First-principles data

crystal; method; remark; reaction threshold energy from thermochemistry at 0 K [eV]
dissociative electron ionisation of isolated Si(CF3)Cl (products: SiCl, CF3⁺, 2 e⁻); r2SCAN-D4//ωB97X-D3(BJ); not checked against measurements; 11.80